Computed values

When trigonal Ba3SrFe2O9 (space group No. 164) is calculated with r²SCAN+U, the ⟨μ_spin(Fe)⟩ including induced moments is 3 μ_B. When Na2Mn2(C2O4)3·2H2O (space group P21/c) is calculated with r²SCAN+U+rVV10, the ⟨μ_spin(Mn)⟩ including induced moments is 5 μ_B. We ran r2SCAN meta-GGA on rhombohedral NaSr3RuO6 (space group No. 167) and found that its ⟨μ_spin(Ru)⟩ including induced moments is 3 μ_B. When monoclinic BaCrSeO6 (space group No. 5) is calculated with r2SCAN meta-GGA, the ⟨μ_spin(Cr)⟩ including induced moments is 2 μ_B. When triclinic ZnFeP2O7 (space group No. 2) is calculated with r²SCAN+U, the ⟨μ_spin(Fe)⟩ including induced moments is 4 μ_B. When RbNaTcBr6 (space group P-31c) is calculated with r²SCAN+rVV10, the ⟨μ_spin(Tc)⟩ including induced moments is 3 μ_B. When Y2CrIr3 (space group R-3m) is calculated with r2SCAN meta-GGA (remark: With all its spins parallel, the crystal lies 25 meV per spin above this order in r2SCAN, which is far less than in the model. So its spins don't follow the model, and none of these values can be relied on), the ⟨μ_spin(Cr)⟩ including induced moments is 2.2 μ_B. We ran r²SCAN+rVV10 on orthorhombic TlGdZnS3 (space group No. 63) and found that its ⟨μ_spin(Gd)⟩ including induced moments is 7 μ_B. When monoclinic GdBiO4 (space group No. 15) is calculated with r2SCAN meta-GGA, the ⟨μ_spin(Gd)⟩ including induced moments is 7 μ_B. When triclinic Ag2NbV2S6 (space group No. 2) is calculated with r2SCAN meta-GGA, the ⟨μ_spin(V)⟩ including induced moments is 2.08 μ_B. We ran r²SCAN+U on orthorhombic PbBiFeTiO6 (space group No. 44) and found that its ⟨μ_spin(Fe)⟩ including induced moments is 5 μ_B. When hexagonal Ti3Te4 (space group No. 176) is calculated with r2SCAN meta-GGA, the ⟨μ_spin(Ti)⟩ including induced moments is 0.79 μ_B. We ran r²SCAN+rVV10 on triclinic MnN2S2 (space group No. 2) and found that its ⟨μ_spin(Mn)⟩ including induced moments is 3 μ_B. When monoclinic copper niobate (CuNb2O6) (space group No. 12) is calculated with r²SCAN+U, the ⟨μ_spin(Cu)⟩ including induced moments is 1 μ_B. We ran r2SCAN meta-GGA on BiMgRuO6 (space group P-31c) and found that its ⟨μ_spin(Ru)⟩ including induced moments is 2.6 μ_B. We ran r²SCAN+rVV10 on monoclinic K3Tl3AgBr8 (space group No. 12) and found that its ⟨μ_spin(Ag)⟩ including induced moments is 1 μ_B.